Computed values

Crystal, System, Method, Remark, Result
Si(100)(2×1) with two F atoms per dimer (one on each Si), "etch step (*Si)2SiF2 + HCl(g) → (*Si)SiClF2 + *SiH (HCl breaking the Si-Si back bond; once the site has reacted with 1 F2), A_cell = 1.18 nm²", rev-vdW-DF2//r2SCAN+rVV10, r2SCAN+rVV10 missed its lab check on barriers, "forward barrier from the adsorbed state 1.59 eV; saddle-point energy relative to the separated-reactant asymptote 1.41 eV; backward activation energy Ea,b 2.10 eV; overall forward barrier (maximum energy rise between any two states in reaction order) 1.59 eV"
methyl-functionalized amorphous SiO2 (model of SiOCH) with 2.8 Si-CH3/nm² and 1.4 OH/nm², "reaction OH* + Hhfac → hfac* + H2O (Hhfac = hexafluoroacetylacetone (enol)), in-plane cell area 1.45 nm²", optB88-vdW//r2SCAN+rVV10, r2SCAN+rVV10 missed its lab check on barriers; one patch of a glass that a learned potential made; the slab may have a lower form, activation energy Ea referenced to the adsorbed state 1.17 eV; ΔE‡ relative to the separated reactants 0.13 eV
otherwise H-covered Si(001)-2×1, "reaction SiCl4(g) → SiCl3* + Cl* (dissociative adsorption) at the two atoms of one dimer (bare Ge and bare Ge), 2.36 nm² cell", r2SCAN+rVV10, this method missed its lab check on barriers, Ea (relative to the adsorbed state) 0.53 eV; ΔETS with reactants at infinite separation as reference 0.11 eV; ΔE‡_rev 1.94 eV; max(Ej − Ei) over all states i and later states j of the reaction path 0.53 eV
"amorphous Si3N4 film surface with NH2 and NH site densities of 4.3 and 4.3 nm⁻², respectively", "reaction benzotriazole → C6H4N3* + H* (by N-H scission, opening one of the surface's Si-N bonds), in-plane cell area 1.16 nm²", ωB97M-V//r2SCAN+rVV10, r2SCAN+rVV10 missed its lab check on barriers; its edge-sharing tetrahedra may be unusually reactive; one patch of a glass that a learned potential made; the slab has a lower form, activation energy Ea referenced to the adsorbed state 0.58 eV; ΔE‡ relative to the separated reactants -0.56 eV
"unpassivated, adsorbate-free p(2x2) Ge(100) with asymmetric surface dimers", "reaction Ge2H6 → GeH2(GeH3)* + H*, in-plane cell area 1.28 nm²", rev-vdW-DF2//r2SCAN+rVV10, r2SCAN+rVV10 missed its lab check on barriers; a lower path may exist, activation energy Ea referenced to the adsorbed state 0.49 eV; ΔE‡ relative to the separated reactants -0.01 eV